DFT results

compound; space group; case; theory; remark; electron effective mass [m_e]
InGe2SbS5; -; sheet, +2.4% biaxial strain in its plane; PBE; -; 0.24
rhombohedral Mg6HgTe7; R3m, no. 160; on the lattice of Cd6HgTe7; PBE; -; 0.11
orthorhombic Hf2GeSiO8; Imm2, no. 44; -; revTPSS; -; 0.38
orthorhombic CdCO3; Pnma, no. 62; -; PBEsol; -; 0.57
tetragonal MnO2; P4_2nm, no. 102; +1% uniaxial strain along [110], other dimensions held; r²SCAN; -; 1.28
trigonal Pb2Si3C5; P3m1, no. 156; -; optB88-vdW; -; 0.37
cubic Y2CdSe4; Fd-3m, no. 227; at 1 GPa; RPBE; -; 0.17
orthorhombic GaPO4; Pnma, no. 62; -; LDA; -; 0.44
rhombohedral ScSbSTe2; R3m, no. 160; -; WC; -; 0.88
monoclinic HfWO5; C2/m, no. 12; Cm order with 86% unlike pairs; PBEsol; doubtful; 0.47
MgZnAl4O8; Cm; -; PBE+D3; -; 0.36
tetragonal RbGeBr2I; P4/mmm, no. 123; -; PBE; -; 0.09